First-principles data

hydroxylated m-HfO2(-111) with terminal and bridging OH coverages of 2.3 and 2.3 nm⁻², N atom (in C4H13HfN2O; bonded to 2 C and Hf, and to Hf of the surface; one of 2 alike) of the adsorbed product of the step O-Hf(NMe2)3* + H2O → O-Hf(NMe2)2(OH)* + HNMe2 (earlier: Hf(NMe2)4 binds at O-H and loses NMe2 as HNMe2), coverage 0.76 per nm²; r²SCAN+rVV10 (remark: the product may have lower forms); shortest N–C bond length 1.47 Å; length of the longest nitrogen–carbon bond 1.48 Å; internuclear distance of the nitrogen-hafnium bond 2.16 Å; adsorbate–surface N–Hf bond length 2.37 Å; height along the surface normal, measured from the adsorbate-free slab's topmost heavy atom 0.6 Å
silanol-terminated SiO2 (α-cristobalite, (101) face) with 4.9 single ≡Si–OH sites per nm², N atom (in C6H19N3Sb; bonded to 2 C and Sb) of reacted Sb(NMe2)3 (turned into C6H19N3Sb (with H from the slab, on O)), coverage 0.61 per nm²; r²SCAN+rVV10 (remark: other products may be lower); shortest N–C bond length 1.44 Å; length of the longest nitrogen–carbon bond 1.45 Å; internuclear distance of the nitrogen-antimony bond 2.09 Å; height along the surface normal, measured from the adsorbate-free slab's topmost heavy atom 4.1 Å